DFT results

r2SCAN+rVV10 run on clean β2(2×4)-reconstructed InAs(001), reaction HCl(g) → Cl* + H* (dissociative adsorption) at the two atoms of one dimer (bare As and bare As), the dimer is a top one, 2.96 nm² cell finished: Cl-As distance at the transition state (a bond that the reaction forms) = 3.26 Å, H-As distance at the transition state (a bond that the reaction forms) = 1.54 Å, Cl-H distance at the transition state (a bond that the reaction breaks) = 2.10 Å, lower bound on the transition state's imaginary frequency = 494 cm-1